First-principles data

SrCaGe (F-43m), (110) slab, 5.2 Å film; HSE06 hybrid DFT; calculated direct band gap: 0.823 eV
SrGeF (R-3m), (11-20) slab, 4.1 Å film; r2SCAN meta-GGA; calculated direct band gap: 0.842 eV
HgZnSeTe (Pmn21), (100) slab, 8.5 Å film; TM; calculated direct band gap: 1.275 eV
strontium nitride hydride (R-3m), (11-20) slab, 13.2 Å film; HISS; calculated direct band gap: 1.801 eV